DFT results

| compound | space group | system | theory | remark | energy of adsorption per chlorine atom from 1/2 Cl2, negative when bound, neglecting zero-point vibrations [eV] |
|---|---|---|---|---|---|
| metallic rhodium (Rh) | Fm-3m | free-standing (100) nanofilm (thickness 1.14 nm), 6 atomic layers, with 6.9 Cl atoms/nm² adsorbed in an ordered layer on the top face | PBEsol on rescaled r²SCAN geometries | not checked against measurements | -2.18 |
| niobium monophosphide (NbP) | I4_1md | free-standing (112) nanofilm (thickness 1.09 nm), 10 atomic layers, unlike faces with the top one Nb-terminated, with 3.4 Cl atoms/nm² adsorbed in an ordered layer on the top face | r²SCAN | not checked against measurements; magnetic here, unlike the bulk, perhaps spuriously | -3.32 |